Calculated properties

S3SeW2 (R3m), R3m ordering, 5% unlike pairs | r2SCAN+D3(BJ) | ΔE relative to the R3m ordered structure (20% unlike pairs): 0.087 meV atom⁻¹